Simulation summary

| Formula | System | Functional | Remark | log10 θ_mol,eq (fractional, non-reactive) at 250 °C |
|---|---|---|---|---|
| clean W(110) surface | Mo(C6H6)2 adsorbed, 1.13 nm² periodic slab, gas held at 10 Pa | transition-state theory on rev-vdW-DF2//r²SCAN+rVV10 | this method missed its lab check on desorption; a structure isn't fully relaxed; crowded by its periodic images; the adsorbed molecule has a nearly broken bond | 0.0 |